Computed values

Compound, System, Functional, Remark, Result
"hydroxylated monoclinic HfO2(-111), with 2.3 terminal OH and 2.3 bridging OH per nm²", "Br atom (in Br3Hf; bonded to Hf, and to Hf of the surface; one of 2 alike) of reacted HfBr4 (split into Br3Hf (on Hf and O) and Br (on Hf)), coverage 0.76 per nm²", r²SCAN+rVV10, other products may be lower, bond distance R(Br–Hf) 2.70 Å; Br(adsorbate)-Hf(surface) bond distance 2.84 Å; z coordinate relative to the highest non-hydrogen atom of the slab without adsorbate 1.1 Å
"NH2- and NH-covered beta-phase Si3N4(0001) (6.0 and 6.0 per nm², respectively)", "Br atom (bonded to Hf; accepting 2 H bonds from N; one of 4 alike) of intact adsorbed HfBr4, surface coverage 0.67 nm⁻²", r²SCAN+rVV10, -, bond distance R(Br–Hf) 2.54 Å; shortest d(H···A) of the accepted N–H···A hydrogen bonds 2.60 Å; z coordinate relative to the highest non-hydrogen atom of the slab without adsorbate 2.2 Å
α-cristobalite SiO2(101) with 4.9 single silanols per nm², "Br atom (in Br2HHfO; bonded to Hf; one of 2 alike) of the adsorbed product of the step O-HfBr3* + H2O → O-HfBr2(OH)* + HBr (earlier: HfBr4 binds at O-H and loses Br as HBr), coverage 0.61 per nm²", r²SCAN+rVV10, the product may have lower forms, bond distance R(Br–Hf) 2.49 Å; z coordinate relative to the highest non-hydrogen atom of the slab without adsorbate 2.9 Å